Computed values

| Formula | Symmetry | Case | Method | Remark | Result |
|---|---|---|---|---|---|
| Mg3WN3(0 0 1) slab | #63 | 8.9 Å film | r2SCAN meta-GGA | - | work function 3.25 eV |
| Au3Ag2In(11-20) slab | #187 | 4.4 Å film | DFT (PBEsol) | - | surface energy 1.01 J/m² |
| Sc3Cu | Pnma | - | DFT (PBEsol) | - | volume 20.1 Å³ per atom |
| Bi2AsS2 | #12 | - | DFT-LDA | doubtful: it includes the strain energy of another functional's geometry | energy of formation -0.30 eV per atom |